Formula; Case; Method; Remark; Result
Sb3 cluster on freestanding monolayer MoS2 with one in 16 top S atoms missing; lowest-energy isomer identified, without surface reaction; r2SCAN+rVV10; this method missed its lab check; energy released per atom on forming the adsorbed cluster from free gas-phase atoms (positive if exothermic) 2.42 eV
6-atom Mo cluster on β-Si3N4(10-10) with 4.5 NH2 and 4.5 NH per nm²; lowest-energy isomer identified, without surface reaction; HSE06+D3(BJ)//r2SCAN+rVV10; "the same calculation in r2SCAN+rVV10 missed its lab check; may include a change of the surface itself"; energy released per atom on forming the adsorbed cluster from free gas-phase atoms (positive if exothermic) 3.25 eV
monolayer WSe2 with an adsorbed Al_6 cluster; lowest-energy isomer identified, without surface reaction; HSE06+D3(BJ)//r2SCAN+rVV10; the same calculation in r2SCAN+rVV10 missed its lab check; "energy released per atom on forming the adsorbed cluster from free gas-phase atoms (positive if exothermic) 2.35 eV; dissociation energy into adsorbed 4-atom and 2-atom clusters 2.53 eV"
Cu_4 cluster on OH/H-terminated Si(100)-(2×1) (one OH and one H per dimer, all OH on the same side of the dimer row); lowest-energy isomer identified, without surface reaction; HSE06+D3(BJ)//r2SCAN+rVV10; "the same calculation in r2SCAN+rVV10 missed its lab check; may include a change of the surface itself; an atom lies within the surface; rests on an intact structure that is metastable against reacting with the surface"; "energy released per atom on forming the adsorbed cluster from free gas-phase atoms (positive if exothermic) 2.36 eV; dissociation energy into adsorbed 2-atom and 2-atom clusters 0.93 eV"
Mo_4 on hydroxylated α-Al2O3(0001) (15.3 bridging OH nm⁻²); lowest-energy isomer identified, without surface reaction; HSE06+D3(BJ)//r2SCAN+rVV10; the same calculation in r2SCAN+rVV10 missed its lab check; "energy released per atom on forming the adsorbed cluster from free gas-phase atoms (positive if exothermic) 2.37 eV; dissociation energy into adsorbed 2-atom and 2-atom clusters 1.47 eV"
Mn_6 cluster on the clean m-HfO2(-111) surface; lowest-energy isomer identified, without surface reaction; HSE06+D3(BJ)//r2SCAN+rVV10; "the same calculation in r2SCAN+rVV10 missed its lab check; the flat form isn't level"; "energy released per atom on forming the adsorbed cluster from free gas-phase atoms (positive if exothermic) 1.81 eV; dissociation energy into adsorbed 4-atom and 2-atom clusters 1.07 eV"
a 5-atom Pt cluster on bare MgO(100); lowest form found, unreacted with the surface; rev-vdW-DF2; "the same calculation in r2SCAN+rVV10 missed its lab check; the program warned about an electronic state"; energy released per atom on forming the adsorbed cluster from free gas-phase atoms (positive if exothermic) 4.01 eV
Pt_4 cluster on the clean TaC(100) surface; lowest-energy isomer identified, without surface reaction; DFT-PBEsol; "the same calculation in r2SCAN+rVV10 missed its lab check; the program warned about an electronic state"; energy released per atom on forming the adsorbed cluster from free gas-phase atoms (positive if exothermic) 5.94 eV